Computed values

With r²SCAN+rVV10, we obtain for AlBr7Se in Pc an elastic constant (C11) of 21.6 GPa, an elastic constant (C12) of 5.9 GPa, an elastic constant (C13) of 7.5 GPa, an elastic constant (C22) of 22.4 GPa, an elastic constant (C23) of 10.7 GPa and an elastic constant (C33) of 13.4 GPa.

With DFT (r2SCAN), we obtain for CoNbNiPt in Pmmm an elastic constant (C11) of 307 GPa, an elastic constant (C12) of 167 GPa, an elastic constant (C13) of 171 GPa, an elastic constant (C22) of 320 GPa, an elastic constant (C23) of 167 GPa and an elastic constant (C33) of 388 GPa.

Calculations on GeO8SrV2 in P-3 with DFT (r2SCAN) yield an elastic constant (C11) of 73.0 GPa, an elastic constant (C12) of -9.0 GPa, an elastic constant (C13) of 38.1 GPa, an elastic constant (C33) of 112 GPa, an elastic constant (C44) of 43.7 GPa and an elastic constant (C14) of 9.7 GPa.

Calculations on YCu2P2 in P-3m1 with DFT (r2SCAN) yield an elastic constant (C11) of 191 GPa, an elastic constant (C12) of 64.9 GPa, an elastic constant (C13) of 75.6 GPa, an elastic constant (C33) of 181 GPa, an elastic constant (C44) of 35.0 GPa and an elastic constant (C14) of 11.6 GPa.

Calculations on MgMnO6Y2 in C2/m with r²SCAN+U yield an elastic constant (C46) of -2.2 GPa.

Calculations on Au4Mg2SrZn in R-3m with DFT (r2SCAN) yield an elastic constant (C11) of 117 GPa, an elastic constant (C12) of 52.6 GPa, an elastic constant (C13) of 51.6 GPa, an elastic constant (C33) of 76.1 GPa, an elastic constant (C44) of 21.0 GPa and an elastic constant (C14) of -11.7 GPa.

With DFT (r2SCAN), we obtain for Cd3O2S in Cc an elastic constant (C44) of 15.4 GPa, an elastic constant (C55) of 12.9 GPa, an elastic constant (C66) of 21.6 GPa, an elastic constant (C15) of 10.8 GPa, an elastic constant (C25) of -8.0 GPa and an elastic constant (C35) of -1.2 GPa.

Calculations on calcium ethanedioate in C2/m with DFT (r2SCAN) yield an elastic constant (C11) of 116 GPa, an elastic constant (C12) of 25.0 GPa, an elastic constant (C13) of 38.2 GPa, an elastic constant (C22) of 98.0 GPa, an elastic constant (C23) of 15.3 GPa and an elastic constant (C33) of 91.6 GPa.

Calculations on Mn4NbZr in C2/m with DFT (r2SCAN) yield an elastic constant (C46) of 0.4 GPa.

With r²SCAN+rVV10, we obtain for C13H9BrN2 in P-1 an elastic constant (C45) of -0.1 GPa, an elastic constant (C46) of -0.2 GPa and an elastic constant (C56) of 0.6 GPa.

With DFT (r2SCAN), we obtain for BiMg3Zn in P21/m an elastic constant (C11) of 61.0 GPa, an elastic constant (C12) of 27.1 GPa, an elastic constant (C13) of 39.8 GPa, an elastic constant (C22) of 88.0 GPa, an elastic constant (C23) of 19.2 GPa and an elastic constant (C33) of 64.6 GPa.

With DFT (r2SCAN), we obtain for GaHfPt in P-62m an elastic constant (C11) of 296 GPa, an elastic constant (C12) of 122 GPa, an elastic constant (C13) of 135 GPa, an elastic constant (C33) of 236 GPa and an elastic constant (C44) of 97.6 GPa.

Calculations on B4FeMg in Pbam with DFT (r2SCAN) yield an elastic constant (C11) of 471 GPa, an elastic constant (C12) of 139 GPa, an elastic constant (C13) of 65.7 GPa, an elastic constant (C22) of 468 GPa, an elastic constant (C23) of 69.8 GPa and an elastic constant (C33) of 394 GPa.

With DFT (r2SCAN), we obtain for silver lead diphosphate in P-1 an elastic constant (C24) of 8.4 GPa, an elastic constant (C25) of -6.2 GPa, an elastic constant (C26) of -9.0 GPa, an elastic constant (C34) of 8.9 GPa, an elastic constant (C35) of 1.3 GPa and an elastic constant (C36) of 8.5 GPa.

With r²SCAN+U, we obtain for Ba5Mn4Nd8O21 in I4/m an elastic constant (C11) of 188 GPa, an elastic constant (C12) of 73.6 GPa, an elastic constant (C13) of 69.3 GPa, an elastic constant (C33) of 238 GPa, an elastic constant (C44) of 43.3 GPa and an elastic constant (C66) of 51.6 GPa.

Calculations on YMg2Co in P-1 with DFT (r2SCAN) yield an elastic constant (C45) of -4.3 GPa, an elastic constant (C46) of -0.4 GPa and an elastic constant (C56) of -2.6 GPa.